First-principles data

L11-ordered AuCu
functional: HSE06
density of states within about 0.4 eV of the Fermi level: 0.256 states/eV per atom

B3 LiCl (110), film 11.5 angstroms in thickness
functional: LAK
remark: doubtful: it includes the strain energy of another functional's geometry
surface energy: 0.32 J/m2

K$_{2}$VBr$_{6}$ in C2/m
functional: PBEsol
volume: 29.2 Å³/atom

CoPt$_{3}$ (100) in I4/mmm, film 7.6 angstroms in thickness
functional: HSE06
net moment: 0.81 μB/atom